MgAl2O4 spinel (Fd-3m), Sr on Al's site by r2SCAN with HSE06 band edges + a polaron self-interaction correction (remark: the host's gap may be too narrow; this method missed its lab check) => acceptor level (0/1-) above Ev 1.87 eV, acceptor level (0/1-) below Ec 5.31 eV
cubic diamond (carbon), substitutional Nb atom, net magnetization 1 μB (q = 0), 2 μB (q = -1) by HISS (remark: this method missed its lab check) => acceptor level (0/1-) above Ev 4.13 eV, acceptor level (0/1-) below Ec 1.89 eV
C on S's site beside C on S's site in the same plane in free-standing monolayer 2H-WS2 by r2SCAN+rVV10 (remark: such values missed their lab check) => donor level (1+/0) above Ev -0.28 eV, donor level (1+/0) below Ec 2.25 eV, (+1/0) charge transition level relative to the vacuum level -6.23 eV, acceptor level (0/1-) above Ev 1.14 eV, acceptor level (0/1-) below Ec 0.84 eV, (0/-1) charge transition level relative to the vacuum level -4.82 eV
monoclinic Al7BN8 (Cm), Al-site Be, ordered alloy, Wyckoff position 4b, coordinated by 4 N at an average distance of 1.90 Å by HSE06 (remark: the host's gap may be too narrow; not checked against measurements) => double donor level (2+/1+) above Ev 0.73 eV, double donor level (2+/1+) below Ec 4.32 eV, transition level (1+/1-) above Ev 1.81 eV, transition level (1+/1-) below Ec 3.23 eV
cubic yttrium oxide (Ia-3), O-site Se by G0W0 from r2SCAN + r2SCAN relaxation energies (remark: an unsure finite-size correction; the carriers may be the host's own; a charge may not be stable; the host's gap may be too narrow; not converged with the cell's size; not checked against measurements) => transition level (6+/4+) above Ev 0.49 eV
bixbyite indium oxide, O self-interstitial next to In-site Sn, global-minimum configuration found for each charge state by r²SCAN (remark: not checked against measurements) => transition level (1+/1-) above Ev 1.24 eV, pressure coefficient of ε(+1/-1) − EV -4 meV/GPa, ∂(E_CBM − ε(+1/-1))/∂P 37 meV/GPa
ordered Hf0.5Zr0.5O2 (P21), Zr-site Re, atomically ordered alloy by r2SCAN with HSE06 band edges (remark: spin-orbit coupling matters here, and is left out; less sure for a partly filled d or f shell; an unsure finite-size correction; the host's gap may be too narrow) => transition level (3-/5-) above Ev 4.84 eV, transition level (3-/5-) below Ec 0.86 eV
orthorhombic Si2CN4 (silicon carbodiimide nitride) (Aea2), C-site Ir by r2SCAN with HSE06 band edges (remark: spin-orbit coupling matters here, and is left out; less sure for a partly filled d or f shell; a charge may not be stable; an unsure finite-size correction; the carriers may be the host's own; the host's gap may be too narrow) => transition level (2-/4-) above Ev 5.50 eV, transition level (2-/4-) below Ec 0.27 eV
monoclinic hafnium oxide, Cu in an interstitial position next to Hf-site Lu, global-minimum configuration found for each charge state by HSE06 (remark: not checked against measurements) => donor level (1+/0) above Ev 2.73 eV, pressure coefficient of ε(+1/0) − EV -3 meV/GPa, ∂(E_CBM − ε(+1/0))/∂P 3 meV/GPa
monoclinic zirconia, O vacancy next to Zr-site Ca, global-minimum configuration found for each charge state by HSE06 (remark: its two charges lie on unlike sites or axes; not checked against measurements) => acceptor level (0/1-) above Ev 4.25 eV, pressure coefficient of ε(0/-1) − EV 1 meV/GPa, ∂(E_CBM − ε(0/-1))/∂P -4 meV/GPa
monoclinic ordered Sc0.125Al0.875N (Cm), Ar in an interstitial position, atomically ordered alloy by G0W0 from r2SCAN + r2SCAN relaxation energies (remark: the carriers may be the host's own; a lower state may be missing; the guest may have taken a host atom's site; an unsure finite-size correction; the host's gap may be too narrow; not converged with the cell's size; not checked against measurements) => triple donor level (3+/2+) above Ev 1.23 eV
β-gallium oxide, Ga-site Ca next to O-site C, global-minimum configuration found for each charge state by HSE06 (remark: the pair may not be bound; its two charges lie on unlike sites or axes; not checked against measurements) => transition level (0/2-) above Ev 3.66 eV, pressure coefficient of ε(0/-2) − EV 26 meV/GPa, ∂(E_CBM − ε(0/-2))/∂P 21 meV/GPa
an extra Ir atom in amorphous Y2O3, mean over cells' lowest sites by DD-PBE0 on r2SCAN geometries (remark: not checked against measurements; a learned potential made the glass) => triple donor level (3+/2+) above Ev 2.29 eV, double donor level (2+/1+) above Ev 2.97 eV, transition level (1+/1-) above Ev 4.13 eV
an extra Ga atom in amorphous HfO2, mean over cells' lowest sites by HSE06 on r2SCAN geometries (remark: not checked against measurements; a learned potential made the glass) => transition level (3+/1+) above Ev 3.63 eV
cobalt interstitial in amorphous HfAl2O5, average of the lowest-energy sites of the cells by PBEsol on r2SCAN geometries (remark: not checked against measurements; a learned potential made the glass; an electronic state is unsure) => acceptor level (0/1-) above Ev 3.82 eV
4H-silicon carbide (P63mc), O in an interstitial position next to H in an interstitial position, total spin moment of 1 μB in the 0 charge state and 0 μB in the -1 charge state, with a metastable structure in the 0 charge state by HISS (remark: one charge is never the lowest (negative U); this method missed its lab check) => acceptor level (0/1-) above Ev 0.91 eV, acceptor level (0/1-) below Ec 2.77 eV